OFR2 gives VSb3Rh12 (Im-3m) (remark: doubtful: it includes the strain energy of another functional's geometry) an alloy formation enthalpy from the Pm-3m parent compounds VRh3 and SbRh3 of 0.803 meV/atom.

OFR2 predicts that V3SbRh12 (Im-3m) (remark: doubtful: it includes the strain energy of another functional's geometry) has an alloy formation enthalpy from the Pm-3m parent compounds VRh3 and SbRh3 of 3.503 meV/atom.